DFT results

SiCl3N(CH3)2 on Si-terminated h-MoSi2(10-11) was studied in optB88-vdW//rev-vdW-DF2 (remark: the same calculation in rev-vdW-DF2 missed its lab check on binding energies), where its harmonic-oscillator adsorption free energy at 10 Pa, 200 °C equals 0.54 eV, its harmonic-oscillator adsorption free energy at 10 Pa, 300 °C equals 0.81 eV and its harmonic-oscillator adsorption free energy at 10 Pa, 400 °C equals 1.07 eV.
Within optB88-vdW//rev-vdW-DF2, H2O adsorbed on Mo(321) (remark: the same calculation in rev-vdW-DF2 missed its lab check on binding energies) is found to have a harmonic-oscillator adsorption free energy at 10 Pa, 200 °C of 0.24 eV, a harmonic-oscillator adsorption free energy at 10 Pa, 300 °C of 0.45 eV and a harmonic-oscillator adsorption free energy at 10 Pa, 400 °C of 0.66 eV.
Within r2SCAN+rVV10//rev-vdW-DF2, CH3CCH/Ru(10-15) (remark: the same calculation in rev-vdW-DF2 missed its lab check on binding energies) is found to have a harmonic-oscillator adsorption free energy at 10 Pa, 200 °C of -2.33 eV, a harmonic-oscillator adsorption free energy at 10 Pa, 300 °C of -2.07 eV and a harmonic-oscillator adsorption free energy at 10 Pa, 400 °C of -1.81 eV.